First-principles data

S on Si's site near the interface of pseudomorphic Si0.75Ge0.25 on Si(001), 3.4 Å into the Si from interface 1 by DFT (r2SCAN) (remark: one site in one model; the same calculation in HSE06 missed its lab check) -> Et − Ev (+1/0), Si₀.₇₅Ge₀.₂₅ 0.34 eV
single Cr adatom on Cl-terminated Si(111) (one Cl per surface Si atom) by transition-state theory on r2SCAN+rVV10 (remark: this method missed its lab check on barriers; the adatom is metastable, as it's lower once it enters or rearranges the surface) -> rate constant k_hop(25 °C) per path, easiest direction 6e+10 s⁻¹, rate constant k_hop(100 °C) per path, easiest direction 1.4e+11 s⁻¹
free-standing (111) slab of polar orthorhombic (Pca21) HfO₂ with 6 cation layers, polar axis c, with 1 × (OH⁻ added on the positive face and H⁺ added on the negative face), doped with 2 La for Hf and 1 O vacancy per 45 Å² cell, dopants in the middle layers by PBEsol on r2SCAN+rVV10 geometries (remark: not checked against measurements) -> La doping energy ΔE with uptake of La₂O₃ (hexagonal) and release of HfO₂ (monoclinic) 0.340 eV per La
amorphous In-Ga-Zn-O (In:Ga:Zn = 2:1:2), Ga atom (bonded to 5 O; 3.07 Å from the defect) at an O vacancy (charge +2; the missing O was bonded to 2 In and 1 Zn; nearest metals In at 1.7 Å, In at 2.4 Å, Zn at 2.8 Å, Ga at 3.1 Å and Zn at 3.5 Å) by HSE06 on r2SCAN geometries (remark: such values missed their lab check; a learned potential made the glass; the sign means little, as η is near 1) -> ⁷¹Ga NMR quadrupolar coupling parameter C_Q 15.2 MHz
Si₃Ge (P-4m2) doped with selenium to 7.5×10²⁰ cm⁻³ (6.25% of the germanium sites), ordered alloy, periodic array of neutral dopants, at the undoped r2SCAN lattice, no spin-orbit coupling by DFT (r2SCAN) (remark: not checked against measurements; its carriers are neither clearly free nor bound) -> height of the conduction valley at 0.33 of the Γ-to-Z distance above the conduction band minimum in the pristine host 0.189 eV
In–N bond cleavage in InF₂(H₂O)-NHIn(OH)₂(H₂O) (a cluster model of InN) by OH⁻ in aqueous solution, 3 further explicit waters, etchant at 1 mol/L, hydrolysis by r2SCAN-D4/SMD//B3LYP-D4 (remark: this method missed its lab check; the metal has fewer neighbors than in many solids, so may react far more easily than its film; the metal may hold too few waters; ωB97M-V's barriers on metals are below measured ones; forms with a further bridge, which can be much lower, were left out) -> maximum Gibbs energy rise from the reactants or any minimum to a later transition state at 25 °C 58.5 kJ mol⁻¹, decadic logarithm of the Eyring–Polanyi rate per bond in s⁻¹ at 25 °C with etchant at 1 mol dm⁻³ 2.5
atomic oxygen adsorbed on molybdenum (321) with bromine preadsorbed at 6.3 atoms/nm², 1.11 nm² cell by rev-vdW-DF2 (remark: this method missed its lab check on clean surfaces) -> formation energy w.r.t. H₂O(g) + H₂(g) -1.40 eV, coverage-induced change in adsorption energy from the clean surface (positive if weaker) 0.42 eV
bare Cu(111), Co atom (bonded to 3 C and N, and to 3 Cu of the surface) of intact adsorbed Co(CO)3(NO), coverage 1.14 per nm² by PBEsol ΔSCF on r2SCAN+rVV10 geometries (remark: its lab check passed, but had no case like this; its calibration, in a metal, may not carry over; less sure for a transition metal in a compound) -> BE(Co 2p3/2) relative to the Fermi edge with single-line experimental calibration 779.63 eV
amorphous phase of In₂O₃, reaction In-O + H2S → In-SH + H-O of one molecule with one In-O bond, at one 2.1 Å bond picked as typical, with the attacked In bonded to 5 O, and the leaving O to 4 In at angles of 99°, 106° and 126° to the bond by r2SCAN on r2SCAN+rVV10 geometries (remark: not checked against measurements; a learned potential made the glass; other bonds change too; the search is unsure in glasses with a metal; includes a lasting rearrangement of the glass) -> reactant complex energy with respect to the isolated molecule and the empty glass 4.16 eV
o-HfO₂ (Pca2₁), Y–vacancy defect pair (Y_Hf–V_O), charge 0, spin 1/2, on the O site with 3 Hf at a mean 2.10 Å, about C1 symmetry, nucleus: Hf with 6 O at 2.03 to 2.20 Å, with the most spin by hybrid DFT (HSE06) (remark: the electron may be partly the host's own) -> Voronoi spin population of the atom 0.242 electrons, site-projected net spin of s character (PAW sphere) 0.004 electrons, site-projected net spin of p character (PAW sphere) 0.007 electrons, d contribution to the site's PAW-sphere spin magnetisation 0.100 electrons
Ga/V co-doped tetragonal ZrO₂ (P42/nmc) with 3.12% Ga and 3.12% V on the cation sites, stress-free, one quasi-random Zr30GaVO64 cell by DFT-PBEsol (remark: the same calculation in r2SCAN+rVV10 missed its lab check) -> mean static dielectric constant at fixed strain 45.5, lowest eigenvalue of the clamped static dielectric tensor 21.3, intermediate principal static dielectric constant at constant strain 56.1, largest eigenvalue of the static dielectric tensor at fixed strain 59.0
single Sb adatom at a close-packed step of fcc Co(100) by transition-state theory on r2SCAN+rVV10 with RPBE's prefactor (remark: this method missed its lab check on barriers) -> step-edge diffusion hop rate per path along the lower side of the step at 25 °C 3.7e+07 s⁻¹, step-edge diffusion hop rate per path along the lower side of the step at 100 °C 3.3e+08 s⁻¹, step-edge diffusion hop rate per path along the lower side of the step at 250 °C 4.1e+09 s⁻¹, step-edge diffusion hop rate per path along the lower side of the step at 400 °C 1.6e+10 s⁻¹
ordered Mg₀.₁₂₅Zn₀.₈₇₅Se (F4̄3m), Ag-on-Mg substitution (Ag_Mg), an ordered alloy, with the pure elements as reservoirs by hybrid DFT (HSE06) (remark: a lower state may be missing; not checked against measurements) -> defect formation energy with EF halfway between the VBM and CBM 2.92 eV, energetically most favorable charge state, Fermi level halfway between VBM and CBM -1 e, defect formation energy of the +1 charge state for EF at the valence band edge 3.46 eV, defect formation energy of the 0 charge state for EF at the valence band edge 3.53 eV, defect formation energy of the -1 charge state for EF at the valence band edge 4.16 eV
NbC (Fm3̄m), vacancy-mediated Hf diffusion, on Nb's site, paired with a vacancy of Nb by DFT (r2SCAN) (remark: this method missed its lab check) -> activation energy of diffusion at a fixed vacancy concentration 5.21 eV
pristine Au(111), ordered monolayer of the carboxylic acid C7HF5O2 (R-COOH → RCOO* + ½ H2, R = pentafluorophenyl), 3.43 molecules per nm², 2 per cell by r2SCAN+rVV10 on rev-vdW-DF2 geometries (remark: not checked against measurements; without the herringbone reconstruction) -> per-molecule reaction energy ΔEr (from the uncoated surface and gaseous reactant, ΔEr < 0 favorable) -0.31 eV, bare-substrate work function 5.29 eV
amorphous In-Ga mixed oxide with a molar In-to-Ga ratio of 1:5, Ga atom (bonded to 4 O; 3.36 Å from the defect) at an O vacancy (charge 0; the missing O was bonded to 3 Ga; nearest metals Ga at 1.4 Å, Ga at 1.6 Å, Ga at 2.8 Å, Ga at 3.2 Å and Ga at 3.4 Å) by HSE06 on r2SCAN geometries (remark: such values missed their lab check; a learned potential made the glass) -> ⁷¹Ga NMR quadrupolar coupling parameter C_Q -14.5 MHz
acetic acid adsorbed on fluorinated rutile GeO2(110), with 5.6 terminal F and 5.6 bridging F per nm², coverage 0.93 per nm², intact by ωB97M-V//r2SCAN+rVV10 (remark: not checked against measurements; depends on the slab's thickness; at best metastable, as a reacted form is lower in r2SCAN+rVV10) -> Ead (negative values indicate attraction to the surface) -0.48 eV
WHCl₅ + BH₃ → WH₂Cl₄ + BH₂Cl (gas-phase ligand exchange) by transition-state theory with Eckart tunneling on ωB97M-V//ωB97X-D3(BJ) (ωB97X-V for some structures) (remark: not checked against measurements; in ωB97M-V at 300 °C it's limited by collisions, so only an upper bound; overstated, as the saddle lies below the reactants; another path may be far faster) -> log10 per-collision reaction probability (HPL, 100 °C) 0.0, log10 per-collision reaction probability (HPL, 200 °C) 0.0, log10 per-collision reaction probability (HPL, 300 °C) 0.0, log10 per-collision reaction probability (HPL, 400 °C) -0.2
solid Mg(C12H27N2Si)2 (C12H27N2Si has SMILES CC(C)(C)[N-][Si](C)(C)CN1CCCCC1), molecular crystal, space group P21/c, 4 formula units per primitive cell by rev-vdW-DF2 -> ρ 1.129 g/cc, unique-axis cell parameter 17.626 Å
(Ca, Ge) co-doped layered hexagonal GaN with 25% Ca and 25% Ge on the cation sites, layers held flat, stress-free, one quasi-random Ga24Ca12Ge12N48 cell by DFT-PBEsol (remark: the same calculation in HSE06 missed its lab check) -> calculated band-gap energy (counting any defect levels) 0.44 eV
an extra S atom in amorphous TiN, mean over cells, no tunneling by r2SCAN + harmonic transition-state theory (remark: not checked against measurements; a site's energy may be too low, if the glass itself settled; a most stable site has a host atom moved to another place, and a lower one may have been missed; an unconverged hop may be higher; one hop may have a higher saddle; mostly host atoms move at a saddle, so the prefactor is poor; for H in metallic glasses such barriers are mostly above the measured ones; a learned potential made the glass; may be off by several orders of magnitude) -> log10 diffusivity (m²/s, 25 °C) -90.8, log10 diffusivity (m²/s, 100 °C) -74.0, log10 diffusivity (m²/s, 400 °C) -44.1
hexagonal BN, Mg–H defect pair (Mg_B–Hᵢ), at the measured lattice, charge +1, spin 1/2, about C1 symmetry, nucleus: H with 1 N at 1.02 Å and 1 Mg at 2.12 Å, part of the defect, 2.28 Å from the atom with the most spin by r2SCAN on HSE06 geometries -> ¹H isotropic hyperfine coupling constant 2.17 MHz, electron–nuclear dipolar coupling A_dip of ¹H (A∥ = A_iso + 2A_dip) 3.86 MHz, Voronoi spin population of the atom 0.009 electrons
amorphous In-Ga-Zn-O (In:Ga:Zn = 3:2:1), O atom (neighbours Ga at 1.87 Å (which has 4 O), Ga at 1.93 Å (4 O), In at 2.13 Å (6 O); 1.46 Å from the defect) at an O vacancy (charge +2; the missing O was bonded to 1 In and 2 Ga; nearest metals Ga at 1.7 Å, In at 2.4 Å, Ga at 2.9 Å, Ga at 3.0 Å and In at 3.4 Å) by r2SCAN ΔSCF (remark: not checked against measurements; a learned potential made the glass; includes a lasting rearrangement of the glass; without the cell's charged background, about 0.2 eV higher per unit of positive charge) -> O 1s core-level shift (CLS) from the mean O binding energy in the pristine film 0.76 eV
the reaction SiHCl3* → SiCl3* + H* on Si-terminated Mo3Si(110) precovered with 3.7 N(CH3)2 per nm², 1.35 nm² cell by optB88-vdW//rev-vdW-DF2 (remark: the same calculation in rev-vdW-DF2 missed its lab check on clean surfaces' barriers; the layer rearranges into a higher form than its reference, and a lower one may exist; the search may have missed a lower arrangement of the layer; it binds differently on the clean surface; the clean surface's value is doubtful) -> change in transition-state energy from the clean surface, with both energies relative to the gas 0.60 eV